DFT results

| Crystal | Space group | Case | Method | Separation of the neighboring cobalt atoms pulled apart most when sheared to 0% strain [angstrom] | Separation of the neighboring cobalt atoms pulled apart most when sheared to 1.4% strain [angstrom] | Separation of the neighboring cobalt atoms pulled apart most when sheared to 3.5% strain [angstrom] | Separation of the neighboring cobalt atoms pulled apart most when sheared to 7% strain [angstrom] | Separation of the neighboring cobalt atoms pulled apart most when sheared to 10.5% strain [angstrom] | Separation of the neighboring cobalt atoms pulled apart most when sheared to 14% strain [angstrom] |
|---|---|---|---|---|---|---|---|---|---|
| Co | Fm-3m, #225 | under (111)[-1-12] shear, all other stress components relaxed | DFT (PBEsol) | 2.452 | 2.460 | 2.472 | 2.496 | 2.525 | 2.558 |